At the r²SCAN+rVV10 level, monoclinic Tl2InPaSe4 [P2/m] shows a Bader partial charge averaged over Tl sites of 0.54 e, a Bader partial charge averaged over In sites of 0.86 e, a Bader partial charge averaged over Pa sites of 2.05 e and a Bader partial charge averaged over Se sites of -1.00 e.